Simulation summary

gaseous MnCp(CO)2(NCMe), name: (acetonitrile)dicarbonyl(cyclopentadienyl)manganese
functional: binary-encounter-Bethe (BEB) theory on Hartree-Fock orbitals with an ωB97M-V threshold
remark: not checked against measurements
total electron-impact ionization cross section at 8 eV: 0.258 Å²
total electron-impact ionization cross section at 10 eV: 1.07 Å²
total electron-impact ionization cross section at 12 eV: 2.09 Å²
total electron-impact ionization cross section at 15 eV: 3.73 Å²
total electron-impact ionization cross section at 20 eV: 8.07 Å²
total electron-impact ionization cross section at 30 eV: 15.9 Å²

gaseous VO, name: vanadium monoxide
functional: binary-encounter-Bethe (BEB) theory on G0W0 levels//ωB97X-D3(BJ)
remark: not checked against measurements
total electron-impact ionization cross section at 8 eV: 0.0967 Å²
total electron-impact ionization cross section at 10 eV: 0.535 Å²
total electron-impact ionization cross section at 12 eV: 0.981 Å²
total electron-impact ionization cross section at 15 eV: 1.97 Å²
total electron-impact ionization cross section at 20 eV: 3.26 Å²
total electron-impact ionization cross section at 30 eV: 4.76 Å²

gaseous TiMeCl, name: chloro(methyl)titanium
functional: binary-encounter-Bethe (BEB) theory on G0W0 levels//ωB97X-D3(BJ)
remark: not checked against measurements
total electron-impact ionization cross section at 8 eV: 0.0247 Å²
total electron-impact ionization cross section at 10 eV: 0.281 Å²
total electron-impact ionization cross section at 12 eV: 0.916 Å²
total electron-impact ionization cross section at 15 eV: 2.67 Å²
total electron-impact ionization cross section at 20 eV: 5.40 Å²
total electron-impact ionization cross section at 30 eV: 8.77 Å²

gaseous Zr(MeCp)2, name: bis(methylcyclopentadienyl)zirconium
functional: binary-encounter-Bethe (BEB) theory on Hartree-Fock orbitals with an ωB97M-V threshold
remark: not checked against measurements
total electron-impact ionization cross section at 8 eV: 1.52 Å²

gaseous Hf(O)H, name: hydridooxohafnium
functional: binary-encounter-Bethe (BEB) theory on G0W0 levels//ωB97X-D3(BJ)
remark: not checked against measurements
total electron-impact ionization cross section at 8 eV: 0.0907 Å²
total electron-impact ionization cross section at 10 eV: 0.466 Å²
total electron-impact ionization cross section at 12 eV: 1.07 Å²
total electron-impact ionization cross section at 15 eV: 2.46 Å²
total electron-impact ionization cross section at 20 eV: 4.21 Å²
total electron-impact ionization cross section at 30 eV: 6.10 Å²